Computed values

compound, case, theory, remark, activation energy relative to the separately adsorbed reactants [eV]
the reaction Rh(EtCp)(chd)* + O* → Rh(cyclo[C(CHCH3)CHCHCHCH])(chd)* + OH* on Rh(211), "chd: 1,3-cyclohexadiene", rev-vdW-DF2, this method missed its lab check, 2.56
C₂H₅* + O* → C₂H₄* + OH* on Mo(111), -, optB88-vdW//rev-vdW-DF2, the same calculation in rev-vdW-DF2 missed its lab check, 1.01
reaction Al(C2H5)3* + TiCpCl3* → Al(C2H5)3Cl* + TiCpCl2* on Al-terminated γ-TiAl(110), -, RPBE//rev-vdW-DF2, "may include the slab's own magnetism; only an estimate, as no saddle converged", 1.16
reaction TiCpCl3* + SiCl3* → TiCpCl2* + SiCl4* on Si-terminated TiSi(210) (axes b < c < a), -, RPBE//rev-vdW-DF2, -, 1.04
TaCl₅* + H* -> TaCl₄* + HCl* step on the Si-terminated TaSi₂(101̄2) slab, -, optB88-vdW//rev-vdW-DF2, the same calculation in rev-vdW-DF2 missed its lab check, 1.58
CH₂C(O)CHC(O)CHO* + O* → CH₂C(O)CHC(O)CO* + OH* on Cu(111), -, rev-vdW-DF2, this method missed its lab check, 0.88
surface reaction RuF₂* + H* → RuF* + HF* on the Ru/Si-terminated (110) surface of CsCl-type RuSi, -, rev-vdW-DF2, this method missed its lab check, 0.72
Ir(CH₂CHCH₂)₃* + O* → Ir(CH₂CHCH₂)₂(CH₂CCH₂)* + OH* on Ir(111), -, optB88-vdW//rev-vdW-DF2, "the same calculation in rev-vdW-DF2 missed its lab check; a lower path, on which other bonds change too, may exist", 1.11
the reaction Ru(acac)2(CO)2* + O* → Ru(acac)2(CO)* + CO2* on Ru(10-15), acac: acetylacetonate, r²SCAN+rVV10//rev-vdW-DF2, "the same calculation in rev-vdW-DF2 missed its lab check; only an estimate, as no saddle converged", 1.76
reaction H2* + Cl* → HCl* + H* on Mo/N-terminated β-Mo2N(001), -, rev-vdW-DF2, this method missed its lab check, 1.65
the reaction C2H5* + O* → CH3CH* + OH* on Pt(111), -, optB88-vdW//rev-vdW-DF2, the same calculation in rev-vdW-DF2 missed its lab check, 1.37
the reaction N2H4* + Cl* → NH2NH* + HCl* on Hf/N-terminated HfN(100), -, r²SCAN+rVV10//rev-vdW-DF2, "the same calculation in rev-vdW-DF2 missed its lab check; the program warned about an electronic state; freeing the products takes more than this barrier; probably too high; only an estimate, as no saddle converged; a reactant or product has no intact minimum", 1.85